Calculated properties

compound & case & method & remark & average inclination of the tails to the substrate normal [deg] \\
\hline
bare GaN(10-10) & ordered monolayer of the thiol C4H10S (R-SH → RS* + H*, R = butyl, H* on a surface anion), 2.43 molecules per nm², 2 per cell & rev-vdW-DF2 & this kind of calculation missed its lab check; such tilts were far too large & 85 \\
Si(111), with one OH on each top Si atom & ordered monolayer of the aminosilane C10H17NSi (O-H* + R-SiMe2(NMe2) → O-SiMe2R* + HNMe2, R = phenyl), coverage 2.23 molecules nm⁻², 2 per surface cell & rev-vdW-DF2 & this kind of calculation missed its lab check; such tilts were far too large & 46 \\
bare wurtzite ZnO(10-10) & ordered monolayer of the phosphonic acid C6H2F5O3P (R-PO(OH)2 → RPO3H* + H*, R = pentafluorophenyl, H* on a surface anion), 3.98 molecules per nm², 2 per cell & rev-vdW-DF2 & this kind of calculation missed its lab check; such tilts were far too large; protons moved, so the layer isn't quite the equation's product & 25 \\
bare Ni(111) & ordered monolayer of the amine C12H27N (R-NH2 → RNH2*, R = dodecyl), 5.5 molecules per nm², 2 per cell & rev-vdW-DF2 & this kind of calculation missed its lab check; such tilts were far too large & 21 \\
bare rutile SnO2(110) & ordered monolayer of the phosphonic acid C11H25O4P (R-PO(OH)2 → RPO3H* + H*, R = 11-hydroxyundecyl, H* on a surface anion), 4.66 molecules per nm², 2 per cell & rev-vdW-DF2 & this kind of calculation missed its lab check; sensitive to the slab's thickness; such tilts were far too large; not every molecule is bonded to the surface; a proton has passed between the heads, so the equation gives their average form & 35.5 \\
clean Ir(111) single-crystal surface & ordered monolayer of the amine C4H11N (R-NH2 → RNH2*, R = butyl), coverage 4.49 molecules nm⁻², 2 per surface cell & rev-vdW-DF2 & this kind of calculation missed its lab check; such tilts were far too large & 35.5 \\
bare WC(0001), ending in W & ordered monolayer of the thiol C18H38S (R-SH → RS* + ½ H2, R = octadecyl), coverage 3.9 molecules nm⁻², 2 per surface cell & rev-vdW-DF2 & this kind of calculation missed its lab check; such tilts were far too large & 48 \\